Simulation summary

We ran B3LYP-D4/C-PCM with no outer waters on aqueous [TeO2F(OH)3]²⁻ (octahedral, singlet) and found that its bond length from Te to F is 2.052 Å, its shortest bond length from Te to oxo is 1.864 Å, its longest bond length from Te to oxo is 1.877 Å, its shortest bond length from Te to hydroxide is 2.025 Å and its longest bond length from Te to hydroxide is 2.035 Å.